Computed values

crystal, space group, case, method, remark, result
HfTiNbN3, "P3m1, #156", "(11-20) facet, t_film = 7.7 Å", HSEsol+SOC, -, workfunction 3.11 eV
MoPd2, "R-3m, #166", "(0001) facet, t_film = 6.7 Å", DFT-HSE06, -, calculated bandgap 0.00 eV
Ru4NiAl3Ge2, "C2/m, #12", -, DFT-PBEsol, -, average volume per atom 13.0 A^3/atom
Pt2AgTe3, "P-3m1, #164", -, r²SCAN+SOC, -, DOS within ~0.4 eV of EF 0.303 states/eV per atom
Mo5WSi2, "P-4m2, #115", -, RPA@r²SCAN, -, enthalpy of mixing ΔH_mix from the Pm-3n end members Mo3Si and W3Si -4.150 meV atom⁻¹
YPdGa2Al4, P4/mmm, "neutral Y interstitial, 32-atom cell, from the pure elements", optB88-vdW, doubtful: it includes the strain energy of another functional's geometry, energy of formation 2.82 eV
MgYNi2Si2, P-3m1, "(11-20) surface, 6.0 Å film", DFT (LDA), -, workfunction 4.34 eV
Cr3NAs, I4/mcm, "(100) surface, 5.3 Å film", DFT-PBEsol, "doubtful: the cells may be in different spin or electronic states, so their differences needn't come from the stated change", DOS within ~0.2 eV of EF 0.733 states/eV per atom; spin polarization P close to the Fermi level 18.65 %; highest spin magnetic moment among all atomic sites 1.841 Bohr magnetons
Mo2SSe2Te, P3m1, "neutral Mo vacancy (next to 3 S and 3 Se), 24-atom cell", DFT (LDA), doubtful, net magnetic moment of the simulation cell (spin only) 0.365 Bohr magnetons; highest spin magnetic moment among all atomic sites 0.025 Bohr magnetons
TaIrSi, Pnma, "neutral Ta-on-Ir antisite, 24-atom cell, from the pure elements", DFT-PBEsol, -, energy of formation 2.10 eV
Eu2OI2, Ibam, "F substituting for O, 1 in 6", DFT-r2SCAN, -, energy of substitution 0.35 eV
TiNb7, "I4/mmm, #139", "(100) facet, t_film = 11.5 Å", DFT (LDA), -, DOS within ~0.2 eV of EF 1.536 states/eV per atom
Ni3Sn, "P6_3/mmc, #194", "Co-on-Sn substitution, 1-in-6 replacement", DFT-r2SCAN, doubtful, net magnetic moment of the simulation cell (spin only) 5.158 Bohr magnetons
M-type lutetium tantalate, -, "Cd-on-Ta substitution, 25% Cd substitution", WC, -, net magnetic moment of the simulation cell (spin only) 3 Bohr magnetons; highest spin magnetic moment among all atomic sites 0.641 Bohr magnetons
Al4Si, "I4/m, #87", "(101) facet, t_film = 13.5 Å", DFT-r2SCAN, -, workfunction 4.23 eV
Zr6MnS2, "P31m, #157", "neutral S vacancy defect, 27-atom simulation cell", DFT-r2SCAN, -, DOS within ~0.4 eV of EF 0.782 states/eV per atom; spin polarization P close to the Fermi level 0.74 %; highest spin magnetic moment among all atomic sites 1.933 Bohr magnetons
Ta2WN3, "P-6m2, #187", "(11-20) facet, t_film = 8.7 Å", r²SCAN+SOC, -, calculated bandgap 0.00 eV
Sc3Ir2Zn, "P4/mmm, #123", -, MACE-MPA-0 (machine-learned potential), -, average volume per atom 17.4 A^3/atom
HfSnS2Se2, C2, "neutral S-on-Sn antisite, 24-atom cell", DFT-PBEsol, -, DOS within ~0.4 eV of EF 0.168 states/eV per atom
Zn5CdS5Se, P2, -, DFT-HSE06, -, mean Zn–neighbor distance (4 nearest neighbors) 2.380 Å; mean Cd–neighbor distance (4 nearest neighbors) 2.521 Å
ScCuSe2, P3m1, "(11-20) surface, 15.5 Å film", DFT-r2SCAN, -, electron affinity χ 3.85 eV
Hf3TiS5Se3, "Cm, #8", -, HSE06+D3(BJ), -, calculated bandgap 1.14 eV
WRuCu2Al6, "Amm2, #38", -, DFT-r2SCAN, -, heat of formation -0.22 eV per atom
ScRhPtIn, I-4m2, "(100) surface, 6.4 Å film", DFT-PBEsol, -, workfunction 4.06 eV